DFT results

rutile ruthenium(IV) oxide, (001) slab, slab thickness = 7.8 Å / GGA-PBE / density of states N(E) averaged over approximately EF ± 0.2 eV 0.516 states/eV per atom
cubic PtPdSi (space group F-43m, #216), (110) slab, slab thickness = 6.1 Å / GGA-PBE / density of states N(E) averaged over approximately EF ± 0.2 eV 0.233 states/eV per atom
bcc potassium / LDA / density of states N(E) averaged over approximately EF ± 0.2 eV 0.764 states/eV per atom / average electron speed at the Fermi level 8.240 10⁵ m/s
InAu3O2 (space group R-3m) / GGA-PBEsol / density of states N(E) averaged over approximately EF ± 0.2 eV 0.040 states/eV per atom